First-principles data

## Mn$_2$TaSe$_6$ in C2/m
r²SCAN+rVV10 results
sizes of spin moments (with spin-orbit coupling, Mn): 3.46 μB
sizes of spin moments (with spin-orbit coupling, Ta): 0.17 μB
net spin moment (with spin-orbit coupling): 6.79 μB per formula unit

## GeOSe in Cc
DFT (r2SCAN) results
electron density of states mass: 0.44 m_e
effective density of conduction states at 300 K: 7.4e+18 per cm³
distance to the next conduction band: 2.15 eV
hole mass: 1.2 m_e
hole density of states mass: 1.2 m_e
effective density of valence states at 300 K: 3.2e+19 per cm³